First-principles data

amorphous Sc40Hf31Al29 oxide by r²SCAN (remark: a learned potential made the glass) => low-frequency dielectric constant 18.021
Sn₂₇.₆Ga₆.₉O₆₅.₅ glass by r²SCAN (remark: a learned potential made the glass) => low-frequency dielectric constant 14.175
ITZO glass (In:Zn:Sn = 72:16:12) by r²SCAN (remark: a learned potential made the glass) => low-frequency dielectric constant 16.638
Si₂₈.₅B₆.₇O₆₀.₃N₄.₅ glass by r²SCAN (remark: a learned potential made the glass) => low-frequency dielectric constant 3.901
amorphous Si76Te24 oxide by r²SCAN (remark: a learned potential made the glass) => low-frequency dielectric constant 5.801
amorphous Al62Zr33Ti5 oxide by r²SCAN (remark: a learned potential made the glass) => low-frequency dielectric constant 14.505
Ta₁₉.₇Ge₈.₆Nb₁.₅O₇₀.₂ glass by r²SCAN (remark: a learned potential made the glass) => low-frequency dielectric constant 15.191
amorphous Ge37Ti32Nb31 oxide by r²SCAN (remark: a learned potential made the glass) => low-frequency dielectric constant 14.103
indium-germanium-tellurium glass (9 at.% In, 22 at.% Ge and 69 at.% Te) by r²SCAN (remark: a learned potential made the glass) => low-frequency dielectric constant 29.080
amorphous Al73B15Ca12 oxide by r²SCAN (remark: a learned potential made the glass) => low-frequency dielectric constant 8.373
Sn₂₀Zn₉.₁Ga₈.₇O₆₂.₂ glass by r²SCAN (remark: a learned potential made the glass) => low-frequency dielectric constant 13.541
amorphous Sn71Zn29 oxide by r²SCAN (remark: a learned potential made the glass) => low-frequency dielectric constant 14.532
amorphous Al67B33 oxide by r²SCAN (remark: a learned potential made the glass) => low-frequency dielectric constant 7.074
Hf₂₈.₈Al₃.₄La₂.₁O₆₅.₈ glass by r²SCAN (remark: a learned potential made the glass) => low-frequency dielectric constant 19.763
Si₀.₁₆₇B₀.₈₃₃:H glass (28 at.% H, 1.875 g/cm3) by r²SCAN (remark: a learned potential made the glass) => low-frequency dielectric constant 9.868
amorphous La53Al31Ti16 oxide by r²SCAN (remark: a learned potential made the glass) => low-frequency dielectric constant 20.335
germanium-silicon-selenium glass (44 at.% Ge, 22 at.% Si and 34 at.% Se) by r²SCAN (remark: a learned potential made the glass) => low-frequency dielectric constant 16.707
In₂₇.₂Al₈.₂Zn₅.₈O₅₈.₈ glass by r²SCAN (remark: a learned potential made the glass) => low-frequency dielectric constant 14.727
amorphous In81Zn19 oxide by r²SCAN (remark: a learned potential made the glass) => low-frequency dielectric constant 15.821
In₂₄.₈Zn₈.₉W₅O₆₁.₂ glass by r²SCAN (remark: a learned potential made the glass) => low-frequency dielectric constant 17.220
Si₀.₆₃₉N₀.₃₆₁:H glass (28 at.% H, 2.117 g/cm3) by r²SCAN (remark: a learned potential made the glass) => low-frequency dielectric constant 8.284
Zn₃₁.₅Ga₇.₂Sn₆.₃O₅₅ glass by r²SCAN (remark: a learned potential made the glass) => low-frequency dielectric constant 13.467
Si₂₅.₆Al₆.₂La₃.₅Mg₃.₅O₄₅.₃N₁₅.₉ glass by r²SCAN (remark: a learned potential made the glass) => low-frequency dielectric constant 8.596
Si₂₁Al₁₀.₁K₇.₈O₆₁.₁ glass by r²SCAN (remark: a learned potential made the glass) => low-frequency dielectric constant 5.885
Sn₂₆.₁Zn₆Ge₃.₂O₆₄.₇ glass by r²SCAN (remark: a learned potential made the glass) => low-frequency dielectric constant 14.515
amorphous Ge25Sb21Se54 by r²SCAN (remark: a learned potential made the glass) => low-frequency dielectric constant 21.350
Si₂₆.₁Al₁₃.₅O₃₆.₂N₂₄.₂ glass by r²SCAN (remark: a learned potential made the glass) => low-frequency dielectric constant 7.163
Nb₁₂.₂Ti₁₀.₆Hf₈.₅O₆₈.₇ glass by r²SCAN (remark: a learned potential made the glass) => low-frequency dielectric constant 24.434
Ti₁₉Ta₁₁.₁Al₁.₆O₆₈.₃ glass by r²SCAN (remark: a learned potential made the glass) => low-frequency dielectric constant 23.304
Sn₁₈.₉Si₉.₆In₅.₈O₆₅.₇ glass by r²SCAN (remark: a learned potential made the glass) => low-frequency dielectric constant 12.253
amorphous B32H28N25C15 at 1.753 g/cm³ by r²SCAN (remark: a learned potential made the glass) => low-frequency dielectric constant 4.617
germanium-antimony-tellurium-sulfur glass (5 at.% Ge, 31 at.% Sb, 41 at.% Te and 23 at.% S) by r²SCAN (remark: a learned potential made the glass) => low-frequency dielectric constant 35.177